Simulation summary

formula	space group	method	result
HfSnO3	R-3c, no. 167	r2SCAN+rVV10	density 8.47 g/cm³; cohesive energy 6.40 eV/atom
Pb2SnIF5	P4mm, no. 99	optB86b-vdW	volume 19.3 Å³/atom
BaHfF6	Cmme	PBE0	net magnetic moment 0.00 μB/atom
Be3As2	P4_2/nmc, no. 137	r2SCAN+rVV10	density 3.99 g/cm³; energy above competing phases -28 meV/atom; cohesive energy 3.73 eV/atom
ScBC	P6_3/mmc, no. 194	r²SCAN	density 4.20 g/cm³; energy above competing phases 42 meV/atom; states at Fermi level 0.11 per eV per atom
Sr3EuO4	Cmmm, no. 65	r²SCAN	density 5.87 g/cm³; energy above competing phases 17 meV/atom; cohesive energy 5.34 eV/atom; states at Fermi level 0.18 per eV per atom
KCuHfS3	Cmcm, no. 63	r²SCAN	mass that the first step gives off as S 5.7 %
WMoNi6	P4/mmm	r²SCAN	bulk modulus 264 GPa
SrFe2OS2	Pmmn, no. 59	r2SCAN+rVV10	net magnetic moment 0.00 μB/atom
RbRaBr3	Pnma, no. 62	HSE	theoretical band gap 5.27 eV
FeOCl·2H2O	P2/c, no. 13	r2SCAN+rVV10	largest atomic moment 3.67 μB; magnetisation 0.00 T; lead of parallel spins over the best other order -228.9 meV per magnetic atom
Zr5AlSb3	P6_3/mcm, no. 193	r²SCAN	energy given off on taking up H2 0.96 eV per molecule; mass that the first step takes up as H2 0.36 %